DFT results

1. 3C-SiC (F-43m), Cr on Si's site, neutral, 2 unpaired electrons, 1e20 defects/cm³: r²SCAN + T-matrix and Boltzmann transport (remark: this method missed its lab check; leaves out scattering by the defect's spin or reorientation; may not be converged in the phonon mesh) LTC at 300 K with the defect modelled solely by its mass difference ΔM 341 W/m-K, κ<sub>L</sub> (300 K, defect IFC perturbation only) 376 W/m-K
2. carbon (C) (#227), nitrogen interstitial (N<sub>i</sub>), defects of charge +1 at 1 × 10²⁰ cm⁻³, no scattering by free electrons or holes: HSE06 (partly with r²SCAN force constants) + T-matrix and Boltzmann transport (remark: the same calculation in r2SCAN missed its lab check on dopants that give free carriers; from a small supercell, whose images affect the defect strongly) lattice thermal conductivity κ<sub>L</sub> at 300 K with the defect modeled as a massless force-constant perturbation 614 W/m-K